Simulation summary

decomposition of adsorbed SiF2CH3 to adsorbed CH3 and adsorbed SiF2 on Co/Si-terminated CoSi2(110); RPBE//rev-vdW-DF2 (remark: not checked against measurements); energy of reaction with all species adsorbed separately 0.36 eV
amorphous indium zinc oxide with an atomic In:Zn ratio of 1:1, O atom (bonded to 3 In and 1 Zn at 2.05 to 2.31 Å), non-defective cell, melt-quench realization 7; LAK on r2SCAN geometries (remark: such values missed their lab check; a learned potential made the glass); ¹⁷O quadrupole coupling constant (C_Q) -1.76 MHz
amorphous In-Ga oxide (In:Ga = 2:1), O atom (bonded to 3 In at 2.12 to 2.18 Å), defect-free, quenched sample 8; r2SCAN with semicore states (remark: such values missed their lab check; a learned potential made the glass; the sign means little, as η is near 1); ¹⁷O quadrupole coupling constant (C_Q) -4.83 MHz
bare cubic TaN(100), distorted, surface Ta atom (bonded to 5 N, and to S of the adsorbate; 0.5 Å below the adsorbate-free surface's top heavy atom) beside reacted SOCl2 (split into OS (on Ta) and 2 × Cl (on Ta)), coverage 0.65 per nm²; PBEsol ΔSCF on r2SCAN+rVV10 geometries (remark: its lab check passed, but had no case like this; the thin slab distorts; the surface is metastable, as it has a lower form; the slab is probably too thin, so it may be 0.4 eV off; its calibration, in a metal, may not carry over; other products may be lower); Ta 4f7/2 core-level binding energy relative to E_F (calibrated against one experimental peak) 23.53 eV
interstitial O near the interface of Hf0.5Zr0.5O2/SiO2 on Si(001), 0.6 Å into the Si from interface 1, the upper (001) face of Si against SiO2, bonded to 2 Si at charge 0; HSE06 (remark: one site in one model; shallow levels aren't counted; the defect moves or rebonds away from this site); stable charge q for E_V ≤ E_F ≤ E_C of Si 0.00 e
gaseous Co(SiH3)(CO), name: carbonyl(silyl)cobalt; G0W0@ωB97X-D3(BJ)//ωB97X-D3(BJ) (remark: not checked against measurements); ionisation energy of occupied level 13, counted from the highest, degenerate levels grouped 16.8 eV; ionisation energy of occupied level 14, counted from the highest, degenerate levels grouped 17.2 eV; ionisation energy of occupied level 15, counted from the highest, degenerate levels grouped 20.2 eV; ionisation energy of occupied level 16, counted from the highest, degenerate levels grouped 36.3 eV
zinc-blende GaAs (F-43m), C on As's site next to interstitial Li, charge 0, C3v symmetry; HSE06 at r2SCAN's lattice; Li-C bond distance at the defect in the 64-site cell with one k-point 2.260 Å; ⟨d(C–Ga)⟩ (defect C, 4 neighbors, 64-site cell, 1 k-point) 2.091 Å
H interstitial close to the Ge(110)/GeO2 interface, distance to interface 2 = 1.3 Å, in a-GeO2, CN(O) = 1 at q = +1, CN(O) = 1 at q = -1; HSE06 (remark: one site in one model; one charge is only metastable; the H stays a proton, with its electrons on the stack's own atoms; its depth differs with its charge; this method missed its lab check; includes rebonding); total mass-weighted displacement, +1/-1 11.1 amu^½ Å